Simulation summary

MnRh5In4 [P4/mmm] was studied in MACE-MPA-0 (machine-learned potential) (remark: without LO-TO splitting), where its highest zone-center phonon equals 211 cm⁻¹.
trigonal HgB2C8N8 [No. 164] was studied in rVV10 (remark: without LO-TO splitting), where its highest zone-center phonon equals 2263 cm⁻¹.
Within PET-OMat-S+D3(BJ) (machine-learned potential), tetragonal MgCd4S5 [No. 119] (remark: without LO-TO splitting) is found to have a highest zone-center phonon of 360 cm⁻¹.
Within DFT (PBEsol), cubic Mg2NbIr [No. 216] (remark: without LO-TO splitting) is found to have a highest zone-center phonon of 347 cm⁻¹.
Ti4MoBi [C2/m] was studied in PET-MAD-S 1.6 (machine-learned potential) (remark: without LO-TO splitting), where its highest zone-center phonon equals 287 cm⁻¹.
rhombohedral Ba2CaAu [No. 160] was studied in DFT (PBEsol) (remark: without LO-TO splitting), where its highest zone-center phonon equals 150 cm⁻¹.
Within DFT (PBEsol), tetragonal TaCu2Zn3 [No. 123] (remark: without LO-TO splitting) is found to have a highest zone-center phonon of 224 cm⁻¹.
Within SevenNet-0 (machine-learned potential), orthorhombic Pb3TeO4I2 [No. 38] (remark: without LO-TO splitting) is found to have a highest zone-center phonon of 511 cm⁻¹.
TaSnSe2 [P63/mmc] was studied in PET-OMat-S (machine-learned potential) (remark: without LO-TO splitting), where its highest zone-center phonon equals 273 cm⁻¹.
Within MACE-MPA-0 (machine-learned potential), tetragonal SrCo2Ga2 [No. 129] (remark: without LO-TO splitting) is found to have a highest zone-center phonon of 225 cm⁻¹.
Ti5Mn4Cu [P4/mmm] was studied in DFT (PBEsol) (remark: without LO-TO splitting), where its highest zone-center phonon equals 324 cm⁻¹.
Within DFT (PBEsol), tetragonal SrZnRhSn2 [No. 129] (remark: without LO-TO splitting) is found to have a highest zone-center phonon of 215 cm⁻¹.
tetragonal NiHfAs2 [No. 129] was studied in DFT-LDA (remark: without LO-TO splitting), where its highest zone-center phonon equals 266 cm⁻¹.
tetragonal BaPdAlSi2 [No. 119] was studied in DFT (PBEsol) (remark: without LO-TO splitting), where its highest zone-center phonon equals 348 cm⁻¹.
Within DFT (PBEsol), Ba2LuWO6 [Fm-3m] (remark: without LO-TO splitting) is found to have a highest zone-center phonon of 798 cm⁻¹.
Within PET-OMAD-S (machine-learned potential), tetragonal LaTa2Ru3 [No. 123] (remark: without LO-TO splitting) is found to have a highest zone-center phonon of 219 cm⁻¹.